At the r²SCAN level, a (1 0 0) slab of AsHS₂ (Cc) shows a specific surface energy of 0.05 J m⁻². According to r²SCAN, CuMgInTe3 (Cm) has a lattice thermal conductivity along the most conductive direction at 300 K (r2SCAN) of 7.35 W/(m·K).